First-principles data

the clean Mo(100) surface after uptake of 2.5 N atoms/nm² (simulation cell with a 0.79 nm² cross-section parallel to the surface) was studied in RPBE//r2SCAN+rVV10 (remark: r2SCAN+rVV10 missed its lab check on level shifts; r2SCAN+rVV10's magnetism here may be an artefact), where its work function equals 3.62 eV and its change in work function from the unmodified surface equals -0.29 eV. Within RPBE on rescaled r2SCAN geometries, an isolated [10-10] wire in vacuum, 1.19 nm in diameter, of tungsten monocarbide in P-6m2, No. 187 (modeled as a periodic W27C27 cell of 54 atoms) (remark: this method missed its lab check on elements' work functions) is found to have a work function of 4.27 eV. initially bare RuO2(110), after replacing 0.9 O per nm² by 2 Cl each (1.18 nm² cell) was studied in RPBE//r2SCAN+rVV10 (remark: its electronic state is in doubt), where its work function equals 5.80 eV and its change in work function from the unmodified surface equals 0.44 eV. Within rev-vdW-DF2, an adlayer of NH3 on Ir(111) (1.03 nm² cell) is found to have a work function (1.0 per nm²) of 4.73 eV, a mean Bader charge per adsorbate (1.0 per nm²) of 0.22 e, a work function (1.9 per nm²) of 3.92 eV, a mean Bader charge per adsorbate (1.9 per nm²) of 0.19 e, a work function (2.9 per nm²) of 3.31 eV and a mean Bader charge per adsorbate (2.9 per nm²) of 0.17 e. an adlayer of atomic Al on Rh(211) (1.07 nm² cell) was studied in rev-vdW-DF2, where its work function (16.9 per nm²) equals 4.68 eV and its mean Bader charge per adsorbate (16.9 per nm²) equals 0.99 e. Within RPBE on rescaled r2SCAN geometries, an isolated [2-1-10] wire in vacuum, 0.84 nm in diameter, of niobium disilicide in P6222, No. 180 (modeled as a periodic Nb6Si12 cell of 18 atoms) (remark: this method missed its lab check on elements' work functions; partly reconstructed from the ideal cut) is found to have a work function of 4.44 eV. Within RPBE on rescaled r2SCAN geometries, a suspended (0001)-oriented film, 1.75 nm in thickness, of molybdenum monophosphide in P-6m2, No. 187 (11-atomic-layer slab, Mo termination on both surfaces, ordered F overlayer adsorbed on the upper one at a coverage of 5.5 atoms/nm²) (remark: this method missed its lab check on elements' work functions) is found to have a work function (mean of the top and bottom faces) of 4.22 eV. an adlayer of SiH on the Si-terminated (110) surface of Mo5Si3 (1.01 nm² of surface per periodic cell) was studied in rev-vdW-DF2 (remark: at best metastable in rev-vdW-DF2; lies above a mixture of thinner and denser layers in rev-vdW-DF2), where its work function (14.9 per nm²) equals 4.35 eV and its mean Bader charge per adsorbate (14.9 per nm²) equals -0.03 e.